DFT results

According to GGA-PBEsol, GaAlN2 in P3m1 (+3% biaxial strain in the (0001) plane) has a relative change in the (0001) interplanar spacing of -1.573 %.
At the GGA-PBEsol level, rhombohedral NaTlO2 in R-3m (biaxially strained by -2% in the (0001) plane) shows a relative change in the (0001) interplanar spacing of 1.554 %.
According to GGA-PBEsol, trigonal ordered Mg0.5Zn0.5S0.5Se0.5 in P3m1 (biaxially strained by -0.5% in the (0001) plane) has a relative change in the (0001) interplanar spacing of 0.365 %.
According to GGA-PBEsol, rhombohedral ordered Sc0.5Al0.5N in R-3m (biaxially strained by -0.8% in the (0001) plane) has a relative change in the (0001) interplanar spacing of 0.299 %.
According to GGA-PBEsol, trigonal YAlN2 in P3m1 (biaxially strained by +1% in the (0001) plane) has a relative change in the (0001) interplanar spacing of -1.143 %.
At the GGA-PBEsol level, wurtzite ZnS in P63mc (+2% biaxial strain in the (0001) plane) shows a relative change in the (0001) interplanar spacing of -1.223 %.
At the GGA-PBEsol level, alpha-quartz silica (biaxially strained by +2% in the (0001) plane) (remark: doubtful) shows a relative change in the (0001) interplanar spacing of -0.255 %.
According to GGA-PBEsol, wurtzite ZnO in P63mc (+2.25% biaxial strain in the (0001) plane) has a relative change in the (0001) interplanar spacing of -2.427 %.
According to GGA-PBEsol, wurtzite InN in P63mc (+3% biaxial strain in the (0001) plane) has a relative change in the (0001) interplanar spacing of -2.499 %.
According to GGA-PBEsol, delafossite copper aluminum oxide in R-3m (biaxially strained by -2% in the (0001) plane) has a relative change in the (0001) interplanar spacing of 0.644 %.
At the GGA-PBEsol level, shandite-type Ni3Sn2S2 in R-3m (+0.75% biaxial strain in the (0001) plane) shows a relative change in the (0001) interplanar spacing of -0.478 %.
At the r²SCAN level, Ge3Si in P3m1 (-4.5% biaxial strain in the (0001) plane) shows a relative change in the (0001) interplanar spacing of 1.355 %.
According to r²SCAN, rhombohedral GaBAs2 in R3m (biaxially strained by -0.75% in the (0001) plane) has a relative change in the (0001) interplanar spacing of 0.261 %.
At the GGA-PBEsol level, GaBNP in P3m1 (+2.4% biaxial strain in the (0001) plane) shows a relative change in the (0001) interplanar spacing of -0.520 %.
According to GGA-PBEsol, CaMg2Sb2 in P-3m1 (-1.5% biaxial strain in the (0001) plane) has a relative change in the (0001) interplanar spacing of 1.001 %.
According to GGA-PBEsol, rhombohedral zinc silicon nitride (ZnSiN2) in R-3m (biaxially strained by -0.8% in the (0001) plane) has a relative change in the (0001) interplanar spacing of 0.315 %.
According to GGA-PBEsol, Ti2AlC MAX phase in P6_3/mmc (biaxially strained by -1.5% in the (0001) plane) has a relative change in the (0001) interplanar spacing of 0.705 %.
At the r²SCAN level, α-germanium telluride in R3m (biaxially strained by +1.5% in the (0001) plane) shows a relative change in the (0001) interplanar spacing of -1.510 %.
According to GGA-PBEsol, trigonal ordered In0.5Al0.5P0.5As0.5 in P3m1 (biaxially strained by +0.75% in the (0001) plane) has a relative change in the (0001) interplanar spacing of -0.383 %.
According to GGA-PBEsol, Ga2AlN3 in P3m1 (+1% biaxial strain in the (0001) plane) has a relative change in the (0001) interplanar spacing of -0.417 %.
According to rev-vdW-DF2, rhombohedral carbon (C) in R-3m (biaxially strained by -4.5% in the (0001) plane) has a relative change in the (0001) interplanar spacing of -1.263 %.
According to GGA-PBEsol, wurtzite CdSe in P63mc (-3% biaxial strain in the (0001) plane) has a relative change in the (0001) interplanar spacing of 2.786 %.
At the GGA-PBEsol level, rhombohedral barium nitride hydride (Ba2NH) in R-3m (biaxially strained by +1% in the (0001) plane) shows a relative change in the (0001) interplanar spacing of -0.747 %.
According to GGA-PBEsol, InAlN2 in R3m (+3% biaxial strain in the (0001) plane) has a relative change in the (0001) interplanar spacing of -1.509 %.
According to GGA-PBEsol, hcp yttrium in P6_3/mmc (biaxially strained by +1.5% in the (0001) plane) has a relative change in the (0001) interplanar spacing of -0.855 %.
At the GGA-PBEsol level, trigonal Pt2Al3 in P-3m1 (biaxially strained by +3% in the (0001) plane) shows a relative change in the (0001) interplanar spacing of -1.668 %.
According to GGA-PBEsol, wurtzite AlN in P63mc (+1.5% biaxial strain in the (0001) plane) has a relative change in the (0001) interplanar spacing of -0.935 %.
At the GGA-PBEsol level, NiAs-type SnCu in P6_3/mmc (biaxially strained by -2.4% in the (0001) plane) shows a relative change in the (0001) interplanar spacing of 1.776 %.
At the GGA-PBEsol level, trigonal B2NP in P3m1 (biaxially strained by -0.75% in the (0001) plane) shows a relative change in the (0001) interplanar spacing of 0.141 %.
According to GGA-PBEsol, wurtzite cadmium sulfide in P6_3mc (biaxially strained by +0.5% in the (0001) plane) has a relative change in the (0001) interplanar spacing of -0.475 %.
At the GGA-PBEsol level, rhombohedral zinc germanium nitride (ZnGeN2) in R-3m (biaxially strained by +0.5% in the (0001) plane) shows a relative change in the (0001) interplanar spacing of -0.224 %.
According to GGA-PBEsol, sudburyite (palladium antimonide) in P6_3/mmc (biaxially strained by +2% in the (0001) plane) has a relative change in the (0001) interplanar spacing of -1.977 %.